Simulation summary

hexagonal ordered ScTe₀.₅Se₀.₅ (P6̄m2, no. 187), (112̄0)-oriented surface, 5.8 Å thick film; PBEsol; DOS within ~0.2 eV of EF 0.792 states/eV per atom
rhombohedral TbNaS₂ (R3̄m, no. 166), (112̄0)-oriented surface, 4.0 Å thick film; PBEsol+SOC; CBM depth below vacuum 4.1 eV